Calculated properties

one-shot HSE06 on r2SCAN+rVV10 orbitals and geometries run on a free-standing (001) film of 6 cation layers cut from polar orthorhombic (Pca21) HfO2, polar axis c, 1×2 cell, with 2 × (OH⁻ added on the positive face and H⁺ added on the negative face), doped with 1 Al for Hf and 1 interstitial H per 52 Å² cell, dopants in the outermost cation layer at the polarization's positive face (remark: the same calculation in r2SCAN+rVV10 missed its lab check) finished: ΔE_seg vs. mid-slab site (< 0 if segregation is favored) = -1.489 eV per Al
one-shot HSE06 on r2SCAN+rVV10 orbitals and geometries run on free-standing ZrO2 slab (parent phase: monoclinic P21/c, orientation: (-111), cation layers: 6), adsorbate-free, 2 Al substituted for Zr and 1 O removed per 44 Å² cell, Al one cation layer below the outermost (remark: the same calculation in r2SCAN+rVV10 missed its lab check; the doped film is only metastable with the dopants in the middle) finished: ΔE_seg vs. mid-slab site (< 0 if segregation is favored) = -0.357 eV per Al